formula & space group & system & theory & remark & result & experiment \\
\hline
SnMoSe2Te2 & P-6m2 & - & PBE+D3(BJ) & - & mean atomic volume 23.9 Å³ per atom & - \\
Mo1 Se5 V1 & I4mm, no. 107 & - & DFT-PBEsol & - & mean atomic volume 34.9 Å³ per atom & - \\
Ge3 O8 Sn1 & C2/m, no. 12 & - & rigid-ion Morse (force field) & - & mean atomic volume 10.0 Å³ per atom & - \\
PdP$_2$ (palladium diphosphide) & C2/c, no. 15 & biaxially strained by +1.5% in the (001) plane & DFT (LDA) & - & total energy per atom referenced to zero strain 4.808 meV atom⁻¹; average in-plane normal stress (+ tensile, − compressive) 3.132 GPa & - \\
21R-silicon carbide & - & -0.75% axial strain in the [0001] direction & PBE+D3(BJ) & - & harmonic average of the effective mass of holes over crystal directions 0.643 m0 & unstrained SiC (6H, P63mc): hole mass = 1 m_e (single overall value) \\
Al1 Ga1 N1 P1 & Pmm2, no. 25 & - & DFT-r2SCAN & - & mean atomic volume 15.1 Å³ per atom & - \\
Ge3 Ir8 Si1 & Pmm2, no. 25 & - & DFT-PBEsol & - & calculated density 17.49 g/cc; average nearest-neighbour interatomic distance 2.479 Å; unit-cell parameter a 4.351 Å; b 5.474 Å; c-axis length 7.110 Å; mean first-shell distance at the Ir site 2.740 Å & - \\
Al2 La1 Lu1 O6 & P4/mmm, no. 123 & - & DFT-PBE & - & calculated minimum vertical band gap 3.696 eV & - \\
α-BiB3O6 & C2 & -0.8% uniaxial strain along [001] & DFT-PBEsol & - & total energy per atom referenced to zero strain 0.442 meV atom⁻¹; applied uniaxial stress (σ > 0 for tension) -0.969 GPa & - \\
Mn2HgTe3 & I-4m2 & - & DFT-r2SCAN & not the ground state & largest local spin magnetic moment μ$_{spin}$ 4.411 μ_B & - \\
SnC & P63mc & - & DFT-PBEsol & - & calculated density 6.811 g/cc; average nearest-neighbour interatomic distance 2.179 Å; unit-cell parameter a 3.558 Å; c-axis length 23.25 Å; mean bond length between the Sn site and its 4 nearest neighbours 2.179 Å & - \\
Ge1 Si1 Ti2 & Pmmm, no. 47 & (001) in-plane biaxial strain of +1.5%, no out-of-plane cell relaxation & DFT-PBEsol & doubtful & total energy per atom referenced to zero strain 6.076 meV atom⁻¹ & - \\
BaHg2SnSe4 & I222 & - & PET-OMat-S (machine-learned potential) & - & mean atomic volume 30.9 Å³ per atom & - \\
Al5 As2 P3 & I$\bar{4}$m2, no. 119 & - & DFT-PBE & - & polycrystalline transverse sound velocity 3.922 km/s; θ$_D$ from elastic constants 463.9 K & - \\
In7 Te10 & R32, no. 155 & biaxially strained by +1.2% in the (11$\bar{2}$0) plane & PET-MAD-S 1.6 (machine-learned potential) & - & total energy per atom referenced to zero strain 1.215 meV atom⁻¹; average in-plane normal stress (+ tensile, − compressive) 0.427 GPa & - \\
WMoO6 & Fm-3m & - & DFT-PBE & doubtful: the gap is so narrow that the bands may be inverted & harmonic average of the effective mass of holes over crystal directions 1.725 m0 & - \\